Computed values

Task: estimate the DFT (r2SCAN) result for HfTiGe [P4/nmm].
Answer: density of states N(E) averaged over approximately EF ± 0.4 eV 0.723 states/eV per atom

Q: What does rev-vdW-DF2 give for Z-phase NbCrN?
A: The density of states N(E) averaged over approximately EF ± 0.4 eV is 0.396 states/eV per atom.